First-principles data

Task: estimate the PBEsol on r2SCAN+rVV10 geometries result for a free-standing (111) slab of polar orthorhombic (Pca21) Hf0.5Zr0.5O2 with 5 cation layers (polar axis c, Hf and Zr in alternate planes, with 4 × (O replaced by NH) on each face per 45 Å² cell) (remark: not checked against measurements; sensitive to the arrangement of H).
Answer: vacuum level of the positively polarized surface relative to the negatively polarized surface -1.21 eV